{"compound": "In2CuAg3", "space_group": "Pm, #6", "system": "+2.25% shear strain between [001] and [010]", "method": "DFT (r2SCAN)", "lowest zone-centre optic mode frequency (negative when imaginary) [cm^-1]": 56.06}
{"compound": "NbAsP", "space_group": "P4/nmm, #129", "system": "on the lattice of HfAsP", "method": "DFT (PBEsol)", "ρ0λ along c [10⁻¹⁶ Ω m²]": 24.29}
{"compound": "strontium arsenide (Sr3As2)", "space_group": "P-3m1, #164", "method": "optB88-vdW", "remark": "doubtful: it relaxed to a cell whose proportions differ from the given one's by over 8%", "volume per atom [Å^3/atom]": 34}
{"compound": "Rh3Ge2", "space_group": "P-3m1, #164", "method": "RPA@r2SCAN", "remark": "doubtful: it includes the strain energy of another functional's geometry", "formation enthalpy [eV atom⁻¹]": -0.5}